formula & space group & system & functional & result & lab value \\
\hline
rhombohedral copper aluminium diselenide & R3m, No. 160 & - & HSE06 & calculated band gap 0.2 eV & CuAlSe2 (chalcopyrite, I-42d): band gap = 2.7 eV (298 K) \\
TiNi2Cu2 & Immm & - & r2SCAN & volume 12 Å³/atom & - \\
tetragonal Nb$_{4}$MoSb$_{4}$ & I4/m, No. 87 & Mössbauer signal from 121Sb nuclei & r2SCAN & isomer shift against InSb (Sb) 0.49 mm/s; quadrupole coupling (Sb) 7.27 mm/s; field gradient Vzz (Sb) -16.6 ×10²¹ V/m²; field gradient's asymmetry (Sb) 0.57 & - \\
Li2GdScF8 & I-4 & - & r2SCAN & effective density of valence states at 300 K 1.3e+21 per cm³; distance to the next valence band of its spin 0.04 eV; distance to the valence top of the other spin 0.39 eV & - \\
triclinic NaCu$_{2}$NiCl$_{6}$ & P$\bar{1}$, No. 2 & - & HSE06 & sizes of the largest moments within atomic spheres (Ni) 1.69 μB; sizes of the largest moments within atomic spheres (Cu) 0.35 μB & - \\
trigonal KVMoF$_{6}$ & P312, No. 149 & - & r²SCAN+U & quadrupole coupling size (V) 0.849 MHz; highest NQR line (V) 0.182 MHz; field gradient Vzz (Mo) 2.01 ×10²¹ V/m²; field gradient's asymmetry (Mo) 0.00; quadrupole coupling size (Mo) 1.07 MHz; highest NQR line (Mo) 0.321 MHz & - \\
triclinic Cu$_{6}$OF$_{11}$ & P1, No. 1 & - & r2SCAN & elastic constant (C45) -11.6 GPa; elastic constant (C46) -1.3 GPa; elastic constant (C56) 1.7 GPa & - \\
triclinic Tl$_{2}$MnPuCl$_{8}$ & P$\bar{1}$, No. 2 & - & r²SCAN+U & nearest neighbours (Mn–Cl) 2.43 Å; nearest neighbours (Pu–Cl) 2.57 Å; nearest neighbours (Tl–Cl) 3.05 Å & - \\
TiZn2Al & P4/mmm & - & r2SCAN & interband ε2 (3 eV) 9.7; interband ε2 (5 eV) 20 & - \\
monoclinic Mn$_{2}$Cu$_{5}$Au$_{5}$ & C2/m, No. 12 & - & r2SCAN & volume 15 Å³/atom & - \\
MgIrIn & P42/mmc & - & r2SCAN & absorption of a small sphere in water (400 to 700 nm) 31 μm²/μm³; absorption of a small sphere in water (700 to 1350 nm) 8.7 μm²/μm³ & - \\
orthorhombic Pd$_{4}$AuGa & Cmmm, No. 65 & - & r2SCAN & elastic constant (C11) 205 GPa; elastic constant (C12) 163 GPa; elastic constant (C13) 129 GPa; elastic constant (C22) 193 GPa; elastic constant (C23) 174 GPa; elastic constant (C33) 203 GPa & - \\